Task: estimate the r²SCAN+U+rVV10 shifted to the HSE06 gap result for KTlFeCl₅ (C2/c).
Answer: refractive index at 589 nm (at 61° from c) 1.88, refractive index at 589 nm (at 15° from a) 1.94 and refractive index at 589 nm (along b) 2.00

Task: estimate the r²SCAN+rVV10 shifted to the HSE06 gap result for C18H12N2O2 (P-1).
Answer: refractive index at 589 nm (at 27° from a) 1.60, refractive index at 589 nm (at 42° from b) 2.14 and refractive index at 589 nm (at 36° from c) 4.06

Q: What does r²SCAN+U shifted to the HSE06 gap give for LaCoIrO₆ (P312)?
A: The refractive index at 589 nm (across c) is 3.39 and the refractive index at 589 nm (along c) is 3.49.

Q: What does r²SCAN+rVV10 shifted to the HSE06 gap give for Cs₂SeI₂Br₄ (I4/mmm)?
A: The refractive index at 589 nm (across c) is 2.65 and the refractive index at 589 nm (along c) is 0.59.

Task: estimate the r²SCAN+rVV10 shifted to the HSE06 gap result for CdV₂O₂F₈ (P1̄).
Answer: refractive index at 589 nm (at 37° from b) 1.68, refractive index at 589 nm (at 31° from a) 1.71 and refractive index at 589 nm (at 12° from c) 1.90

Q: What does r²SCAN+U+rVV10 shifted to the HSE06 gap give for titanous chloride (C2/c)?
A: The refractive index at 589 nm (at 25° from c) is 1.91, the refractive index at 589 nm (at 3° from b) is 1.98 and the refractive index at 589 nm (at 26° from a) is 2.10.

Task: estimate the r²SCAN+U shifted to the HSE06 gap result for Al₂VO₅ (Cmcm).
Answer: refractive index at 589 nm (along a) 2.05, refractive index at 589 nm (along b) 2.01 and refractive index at 589 nm (along c) 2.06

Task: estimate the r²SCAN+U shifted to the HSE06 gap result for Ba2La2NiW2O12 (R-3m).
Answer: refractive index at 589 nm (across c) 2.25 and refractive index at 589 nm (along c) 2.17

Task: estimate the r²SCAN shifted to the HSE06 gap result for BaCoS₂ (P2₁/m).
Answer: refractive index at 589 nm (nearly perpendicular to the ab plane) 2.67, refractive index at 589 nm (at 8° from a) 3.04 and refractive index at 589 nm (at 9° from b) 3.66

Q: What does r²SCAN shifted to the HSE06 gap give for Ba₂SrZn₃F₁₂ (R3̄m)?
A: The refractive index at 589 nm (across c) is 1.51 and the refractive index at 589 nm (along c) is 1.53.

Task: estimate the r²SCAN shifted to the HSE06 gap result for LiMgIrO₄ (Imma).
Answer: refractive index at 589 nm (along a) 2.18, refractive index at 589 nm (along b) 2.45 and refractive index at 589 nm (along c) 2.93

Task: estimate the r²SCAN+U shifted to the HSE06 gap result for CuMg₁₄NiO₁₆ (Pmmm).
Answer: refractive index at 589 nm (along a) 2.09, refractive index at 589 nm (along b) 1.74 and refractive index at 589 nm (along c) 1.78

Task: estimate the r²SCAN+rVV10 shifted to the HSE06 gap result for ZnGe2Br6 (C2/c).
Answer: refractive index at 589 nm (along b) 2.27, refractive index at 589 nm (at 46° from a) 2.29 and refractive index at 589 nm (at 17° from c) 2.44

Q: What does r²SCAN+rVV10 shifted to the HSE06 gap give for Cs₆MoP₄ (P6₃mc)?
A: The refractive index at 589 nm (across c) is 2.99 and the refractive index at 589 nm (along c) is 3.18.

Task: estimate the r²SCAN+rVV10 shifted to the HSE06 gap result for C18H18CoN4O6 (P-1).
Answer: refractive index at 589 nm (nearly perpendicular to the bc plane) 1.59, refractive index at 589 nm (at 20° from c) 1.80 and refractive index at 589 nm (at 10° from b) 1.91

Task: estimate the r²SCAN shifted to the HSE06 gap result for Bi₃Mg₂Nb₃O₁₄ (R3̄m).
Answer: refractive index at 589 nm (across c) 2.46 and refractive index at 589 nm (along c) 2.64

Task: estimate the r²SCAN+rVV10 shifted to the HSE06 gap result for RbLiPb2Br6 (R3).
Answer: refractive index at 589 nm (across c) 2.14 and refractive index at 589 nm (along c) 2.13

Q: What does r²SCAN+rVV10 shifted to the HSE06 gap give for Ca₃SbP (Cmcm)?
A: The refractive index at 589 nm (along a) is 3.13, the refractive index at 589 nm (along b) is 3.52 and the refractive index at 589 nm (along c) is 3.37.

Q: What does r²SCAN shifted to the HSE06 gap + SOC give for Na3NpO4(OH)2·2H2O (P21/c)?
A: The refractive index at 589 nm (at 24° from a) is 1.63, the refractive index at 589 nm (along b) is 1.77 and the refractive index at 589 nm (at 47° from c) is 1.80.

Q: What does r²SCAN shifted to the HSE06 gap give for Na2SmBiS4 (P2/m)?
A: The refractive index at 589 nm (nearly perpendicular to the ab plane) is 2.58, the refractive index at 589 nm (at 5° from a) is 2.81 and the refractive index at 589 nm (along b) is 2.84.

Q: What does r²SCAN+rVV10 shifted to the HSE06 gap give for C₁₂H₈Ca₂O₆ (P2₁/c)?
A: The refractive index at 589 nm (along b) is 1.68, the refractive index at 589 nm (perpendicular to the ab plane) is 1.90 and the refractive index at 589 nm (along a) is 2.26.

Q: What does r²SCAN+rVV10 shifted to the HSE06 gap give for Rb₂Ac₂PaSe₆ (C2/m)?
A: The refractive index at 589 nm (perpendicular to the ab plane) is 2.05, the refractive index at 589 nm (along a) is 2.24 and the refractive index at 589 nm (along b) is 2.24.

Q: What does r²SCAN+rVV10 shifted to the HSE06 gap give for Ag₂HgBr₃Cl (Cm)?
A: The refractive index at 589 nm (at 49° from c) is 2.21, the refractive index at 589 nm (along b) is 2.27 and the refractive index at 589 nm (at 24° from a) is 2.51.

Q: What does r²SCAN+rVV10 shifted to the HSE06 gap give for Ba₂PtSe (R3̄m)?
A: The refractive index at 589 nm (across c) is 3.25 and the refractive index at 589 nm (along c) is 3.46.

Q: What does r²SCAN shifted to the HSE06 gap + SOC give for gold(II) fluoride (I4/mcm)?
A: The refractive index at 589 nm (across c) is 3.37 and the refractive index at 589 nm (along c) is 4.15.

Task: estimate the r²SCAN+U shifted to the HSE06 gap result for sodium vanadium jarosite (NaV₃(SO₄)₂(OH)₆).
Answer: refractive index at 589 nm (across c) 1.79 and refractive index at 589 nm (along c) 1.68

Task: estimate the r²SCAN+U shifted to the HSE06 gap result for ZnNiP2O7 (P-1).
Answer: refractive index at 589 nm (at 29° from c) 1.70, refractive index at 589 nm (at 46° from a) 1.72 and refractive index at 589 nm (at 29° from b) 1.74

Task: estimate the r²SCAN+rVV10 shifted to the HSE06 gap result for CsCeAuTe₃ (Cmcm).
Answer: refractive index at 589 nm (along a) 3.21, refractive index at 589 nm (along b) 2.88 and refractive index at 589 nm (along c) 2.65

Task: estimate the r²SCAN shifted to the HSE06 gap result for Li₂PbZrF₈ (I4̄).
Answer: refractive index at 589 nm (across c) 1.62 and refractive index at 589 nm (along c) 1.63

Task: estimate the r²SCAN shifted to the HSE06 gap result for MgZnO2 (Pmc21).
Answer: refractive index at 589 nm (along a) 1.80, refractive index at 589 nm (along b) 1.79 and refractive index at 589 nm (along c) 1.81

Task: estimate the r²SCAN+U shifted to the HSE06 gap result for YWO₄ (Cmmm).
Answer: refractive index at 589 nm (along a) 2.45, refractive index at 589 nm (along b) 2.10 and refractive index at 589 nm (along c) 2.36

Q: What does r²SCAN shifted to the HSE06 gap give for Sr₂BrClF₂ (P4mm)?
A: The refractive index at 589 nm (across c) is 1.74 and the refractive index at 589 nm (along c) is 1.71.